Computed values

Calculations on V3Os5Si [R-3] with r2SCAN yield a ΔHf of -0.33 eV per atom. With r2SCAN, we obtain for LaPd3Ge2 [P6/mmm] a ΔHf of -0.67 eV per atom. With r2SCAN, we obtain for CsVP2S7 [C2] a ΔHf of -0.79 eV per atom. With r2SCAN, we obtain for Ba2LuTaO6 [P21/c] a ΔHf of -3.31 eV per atom.